Simulation summary

With HSE06 on r²SCAN+rVV10 geometries, we obtain for 5L WSe$_2$ (AbA BaB AcA CbC BcB) (sites lettered from the bottom, anions in capitals) (remark: not checked against measurements) a VB edge position at Γ relative to E$_{vac}$ on the upper side of -5.277 eV, a layer 1 character of the valence-band maximum (bottom layer = 1) of 2 %, a layer 2 character of the valence-band maximum (bottom layer = 1) of 12 %, a layer 3 character of the valence-band maximum (bottom layer = 1) of 34 %, a layer 4 character of the valence-band maximum (bottom layer = 1) of 41 % and a layer 5 character of the valence-band maximum (bottom layer = 1) of 12 %.